PBEsol ΔSCF on r²SCAN+rVV10 geometries gives a C atom (in a molecule with no bond to the surface; bonded to 3 H and C; one of 3 alike) of intact adsorbed PEt3 on α-cristobalite SiO2 (101) with silanol number αOH = 4.9 nm⁻² (single silanols) (surface concentration Γ = 0.61 nm⁻²) (remark: not checked against measurements) a core-level C 1s binding-energy shift (relative to C bonded to 3 H and C in gaseous PEt3) of -0.21 eV.